Calculated properties

r2SCAN meta-GGA gives manganese arsenide (space group P6_3/mmc) a formation energy per atom of -0.42 eV per atom. Measurements on MnAs (kaneite, P63/mmc) find a formation enthalpy of -57.3 kJ/mol (single crystal, 298.15 K).
r²SCAN+U gives iron(III) fluoride (space group Pm-3m) a formation energy per atom of -2.63 eV per atom. Experimentally, FeF3 (trigonal, R-3c) has a formation enthalpy of -1042 kJ/mol, or -2.7 eV/atom.